Simulation summary

## the reaction Ir(C2H4)2(Cp)* → Ir(C2H4)(Cp)* + C2H4* on Ir(111) precovered with 1.2 (Cp) per nm², 1.61 nm² cell
r²SCAN+rVV10//rev-vdW-DF2 results
remark: the same calculation in rev-vdW-DF2 missed its lab check on clean surfaces' barriers; no saddle was found on the path; it binds differently on the clean surface; the clean surface's value is doubtful
ΔE_max of the proposed path (covered − clean surface, gas-phase reference): 0.60 eV

## MoCl₅(ads) → MoCl₄(ads) + Cl(ads) on Mo(321) at a Cl precoverage of 7.2 nm⁻², in-plane cell area 1.11 nm²
r²SCAN+rVV10//rev-vdW-DF2 results
remark: the same calculation in rev-vdW-DF2 missed its lab check on clean surfaces' barriers; the barrier may be too high, as the path starts above the reactants' lowest state; the layer rearranges into a higher form than its reference, and a lower one may exist; no saddle was found on the path; the clean surface's value is doubtful
ΔE_max of the proposed path (covered − clean surface, gas-phase reference): 4.64 eV

## reaction Cu(hfac)(vtms)* → Cu(hfac)* + vtms* on Al-terminated θ-CuAl2(001) precovered with 5.5 C2H5 per nm², 1.83 nm² cell, hfac: hexafluoroacetylacetonate, vtms: vinyltrimethylsilane, SiC5H12
rev-vdW-DF2 results
remark: this method missed its lab check on clean surfaces' barriers; the surface itself rearranges; no saddle was found on the path; it binds differently on the clean surface; the clean surface's value is doubtful
ΔE_max of the proposed path (covered − clean surface, gas-phase reference): 2.71 eV

## the reaction Ni(CH2CHCH2)(Cp)* → Ni(Cp)* + CH2CHCH2* on Ni-terminated δ-Ni2Si(100) (axes b < a < c) precovered with 22.9 Ni per nm², 1.05 nm² cell
RPBE//rev-vdW-DF2 results
remark: the barrier may be too high, as the path starts above the reactants' lowest state; the program warned about an electronic state; no saddle was found on the path; the clean surface's value is doubtful
ΔE_max of the proposed path (covered − clean surface, gas-phase reference): -0.24 eV

## SiH₂Cl₂* → SiHCl₂* + H* over RuSi(110) in the CsCl structure type, Ru/Si-terminated, carrying 16.5 Ru/nm², in-plane cell area 0.97 nm²
r²SCAN+rVV10//rev-vdW-DF2 results
remark: the same calculation in rev-vdW-DF2 missed its lab check on clean surfaces' barriers; the surface itself rearranges; the program warned about an electronic state; no saddle was found on the path; it binds differently on the clean surface; further bonds break past the saddle
ΔE_max of the proposed path (covered − clean surface, gas-phase reference): 0.45 eV